Calculated properties

- ZrW₃O₈ (space group P1): DFT-PBE (remark: doubtful: the cell and its end members may not have kept one structure) ΔE_mix vs. P21/c ZrO₂ and P21/c WO₂ 62.81 meV per atom
- ScInGa₂O₆ (space group R3), zinc at the indium position, 1 in every 4 substituted: SevenNet-0 (machine-learned potential) ΔE_sub 1.42 eV